According to HSE06, neutral Pb on the Br site (next to 3 Pb) in a sheet of CaPb2Br6 (supercell of 27 atoms) (remark: doubtful) has an E_vac − E_CBM of 4.4 eV.
According to r²SCAN, a (010)-oriented slab of LuYO4 (ca. 7 Å thick, in the ordered crystal's own setting) has a calculated min. direct gap of 3.214 eV.
At the LAK level, a neutral vacancy on the Pb sublattice (site 1 of 2) in LiAlPb2O6 (R3, #146) (supercell of 40 atoms) shows a calculated maximum gap around the Fermi energy of 1.159 eV and a calculated highest occupied to lowest unoccupied eigenvalue gap of 0.000 eV.
At the PET-OMat-S (machine-learned potential) level, Rh3Ni2Pt2 (Cmcm, #63) shows a B0 of 221 GPa.
At the HSE06 level, the LaZnAl (110) surface (C2/m, #12) (3.9 Å thin film) (remark: doubtful: it includes the strain energy of another functional's geometry) shows a specific surface energy of 1.3 J/m².
At the LDA level, the CoMnS3 (010) surface (P2_1/m, #11) (9.8 Å thin film) (remark: doubtful: it includes the strain energy of another functional's geometry) shows a specific surface energy of 1.0 J/m².
According to r²SCAN, Sc-site Hf (10-fold site) in Sc2PdZn5 (P2_1/m, #11) (1 of 8 replaced) has an electronic DOS in a window of about ±0.4 eV centered on the Fermi energy of 0.424 states/eV per atom.
According to HSE06, the Ag2CuSbSe4 (100) surface (I-42m, #121) (14.3 Å thin film) has an electronic DOS in a window of about ±0.2 eV centered on the Fermi energy of 0.323 states/eV per atom.